r²SCAN+rVV10 gives the band of the C-C stretch of CH bonded to two C and Ru (mixed with the bend of CH bonded to two C and Ru; the higher in wavenumber of 2 such; 2 modes per cell) at the reacting site before the step O-Ru(C5H5)* + H2O + H2O → O-Ru(OH)* + CpH + H2O (earlier: RuCp2 binds at O-H and loses Cp as CpH) on α-cristobalite SiO2(101) with 4.9 single silanols per nm² (1.6 nm² cell) (remark: not checked against measurements) an integrated IR absorption intensity per cell, polarised along the surface normal of 0.6 km/mol.